DFT results

Within r2SCAN shifted to the HSE06 gap, K3Na2TcO6 [C2/m] is found to have a refractive index at long wavelengths of 2.13, an electronic permittivity of 4.53, a refractive index at 589 nm of 2.32, a birefringence at long wavelengths of 0.009, a birefringence at 589 nm of 0.016 and a Abbe number of 6.4.